Computed values

DFT-PBEsol predicts that a neutral titanium-site vacancy (site 2 of 4) in Ti2CuAl [P3m1] (simulation box of 32 atoms) has a D(E) averaged from about 0.4 eV below to about 0.4 eV above E_F of 0.984 states/eV per atom.

DFT-HSE06 predicts that Ru substituting for Nb in WC-type NbN [P-6m2] (1 in 18) has a D(E) averaged from about 0.4 eV below to about 0.4 eV above E_F of 0.080 states/eV per atom.

DFT (LDA) gives copper on the nickel site (next to 8 Ni and 4 V) in V4Ni5 [I4/mmm] (substituted fraction x = 1/15) a D(E) averaged from about 0.4 eV below to about 0.4 eV above E_F of 1.161 states/eV per atom.

MVS predicts that a neutral tantalum-site vacancy in TaRhNi4 [F-43m] (simulation box of 24 atoms) has a D(E) averaged from about 0.4 eV below to about 0.4 eV above E_F of 1.204 states/eV per atom, a spin polarization ratio near the Fermi energy of -59.28 %, a net μ_spin per cell of 9.161 Bohr magnetons and a highest spin moment of any atom of 0.539 Bohr magnetons.

WC gives Nb12Al5SiC6 [P-62m] a D(E) averaged from about 0.4 eV below to about 0.4 eV above E_F of 0.375 states/eV per atom.

r2SCAN+SOC gives PdCuIn4 [I422] a D(E) averaged from about 0.4 eV below to about 0.4 eV above E_F of 0.368 states/eV per atom.

DFT-r2SCAN predicts that germanium on the gallium site (site 2 of 3) in ordered Mg0.5Zn1.5LaGa2 [C222] (substituted fraction x = 1/12) has a D(E) averaged from about 0.4 eV below to about 0.4 eV above E_F of 0.304 states/eV per atom.

DFT-PBEsol predicts that Nb substituting for W (15-fold site) in W3CoB3 [Cmcm] (1 in 18) has a D(E) averaged from about 0.4 eV below to about 0.4 eV above E_F of 0.438 states/eV per atom.

DFT-r2SCAN gives Nb2Mo6CN7 [P3m1] a D(E) averaged from about 0.4 eV below to about 0.4 eV above E_F of 0.313 states/eV per atom.

OFR2 gives YFeSi [P4/nmm] a D(E) averaged from about 0.4 eV below to about 0.4 eV above E_F of 0.835 states/eV per atom.

DFT-PBEsol predicts that MgHfFe4 [F-43m] has a D(E) averaged from about 0.4 eV below to about 0.4 eV above E_F of 0.854 states/eV per atom, a spin polarization ratio near the Fermi energy of 1.62 % and a highest spin moment of any atom of 1.555 Bohr magnetons.

DFT (LDA) gives Ni3SiGe3 [Cm] a D(E) averaged from about 0.4 eV below to about 0.4 eV above E_F of 0.362 states/eV per atom.